DFT results

Within DFT (r2SCAN), interstitial F in diamond-cubic Ge [Fd-3m] (at the measured lattice, charge +1) is found to have a Bader charge of Ge (mean over 2 atoms 4.0 Å from the defect's centre) of 0.01 e, a Bader charge of Ge (mean over 2 atoms 4.1 Å from the defect's centre) of 0.01 e and a Bader charge of Ge (one atom 4.3 Å from the defect's centre) of 0.01 e.

Ge_C at the (4,1) SF on (0001) in hexagonal SiC [P6₃mc, no. 186] (4H polytype, Zhdanov symbol read towards the Si-terminated face, charge state q = 0) was studied in r²SCAN (VASP), where its Bader charge of Ge (on the site nearest the fault plane) equals -1.9 e, its shortest Ge-Si distance (on the site nearest the fault plane) equals 2.159 Å, its displacement of Ge off its site (on the site nearest the fault plane) equals 0.01 Å, its Bader charge of Ge (far from the fault) equals -1.9 e, its shortest Ge-Si distance (far from the fault) equals 2.159 Å and its displacement of Ge off its site (far from the fault) equals 0.00 Å.

A Ge atom (bonded to 4 H) of gaseous germane (GeH4) (isolated molecule) was studied in r²SCAN on r²SCAN+rVV10 geometries, where its Bader charge of Ge (ground state) equals 1.25 e and its Bader charge of Ge (with the core hole, counting its charge) equals 1.31 e.

Ge_Au at the unstable stacking fault along the 1/6[11-2] slip path on (111) in cubic Au [Fm-3m, no. 225] was studied in DFT (r2SCAN), where its Bader charge of Ge (on the site nearest the fault plane) equals 0.50 e, its distance from Ge to its nearest atom (on the site nearest the fault plane) equals 2.809 Å, its Bader charge of Ge (far from the fault) equals 0.50 e, its distance from Ge to its nearest atom (far from the fault) equals 2.91 Å and its relaxation volume (far from the fault) equals 0.8 Å³.

A surface Ge atom (bonded to 5 O; 1.5 Å below the surface's top heavy atom; one of 6 alike) of clean rutile GeO₂(110) surface was studied in r²SCAN on r²SCAN+rVV10 geometries, where its Bader charge of Ge (ground state) equals 2.48 e.

Within DFT (r2SCAN), a defect pair of an O dopant on a N site and a Ge dopant on a Si site (O_N–Ge_Si) in beta-Si₃N₄ (charge +1, on the N site with 3 Si at 1.73 Å, atom: Ge with 3 N at 1.79 Å and 1 O at 1.93 Å, part of the defect) is found to have a Bader charge of Ge (ground state) of 2.21 e.

Within DFT (r2SCAN), substitutional Ge on the N site at the (11-20) prismatic stacking fault in hexagonal GaN [P6₃mc, no. 186] (shift vector 1/2[1-101], supercell charge -1) is found to have a Bader charge of Ge (on the site nearest the fault plane) of -0.84 e, a distance from Ge to its nearest atom (on the site nearest the fault plane) of 2.233 Å, a Bader charge of Ge (far from the fault) of -0.82 e and a distance from Ge to its nearest atom (far from the fault) of 2.215 Å.

Within DFT (r2SCAN), a defect pair of a Ge dopant on a Zr site and a Cl dopant on an O site (Ge_Zr–Cl_O) in monoclinic ZrO₂ [P2₁/c, no. 14] (charge +1, on the O site with 3 Zr at 2.05 to 2.16 Å, atom: Ge with 5 O at 1.83 to 1.96 Å and 1 Cl at 2.32 Å, part of the defect) is found to have a Bader charge of Ge (ground state) of 2.46 e.